Simulation summary

Ru(acac)2(CO)2* → Ru(acac)(CO)2* + acac* step on Ru(0001) with 7.5 O per 100 Å² preadsorbed, 1.59 nm² cell, acac: acetylacetonate; harmonic transition-state theory on rev-vdW-DF2 (remark: this method missed its lab check on clean surfaces' barriers; any barrier to entering the layer is left out; only an estimate, as no saddle converged; may be too fast, as any rise to the separated fragments isn't counted); log10 of the reaction probability per collision from the gas (300 °C, if the layer doesn't block it) 0.0
the reaction HCHO* → CH2* + O* on Mo(110) precovered with 3.6 PF3 per nm², 1.12 nm² cell; harmonic transition-state theory on r2SCAN+rVV10//rev-vdW-DF2 (remark: the same calculation in rev-vdW-DF2 missed its lab check on clean surfaces' barriers; any barrier to entering the layer is left out); log10 of the reaction probability per collision from the gas (300 °C, if the layer doesn't block it) 0.0
reaction Ir(C2H4)2(acac)* → Ir(C2H4)(acac)* + C2H4* on Ir(211) precovered with 4.4 Al per nm², 1.82 nm² cell, acac: acetylacetonate; harmonic transition-state theory on RPBE//rev-vdW-DF2 (remark: DFT didn't follow the whole path; may be too fast, as any rise to the separated fragments isn't counted); log10 of the reaction probability per collision from the gas (300 °C) -4.3
the reaction Rh(cod)(Cp)* → Rh(Cp)* + cod* on Rh(111) precovered with 10.2 H per nm², 1.57 nm² cell, cod: 1,5-cyclooctadiene; harmonic transition-state theory on optB88-vdW//rev-vdW-DF2 (remark: the same calculation in rev-vdW-DF2 missed its lab check on clean surfaces' barriers; any barrier to entering the layer is left out; DFT didn't follow the whole path; may be too fast, as any rise to the separated fragments isn't counted); log10 of the reaction probability per collision from the gas (300 °C, if the layer doesn't block it) -4.8